First-principles data

Formula; Space group; Case; Method; Computed energy gap [eV]
Ti3SbO2; #164; under an applied pressure of 12 GPa; HISS; 0.0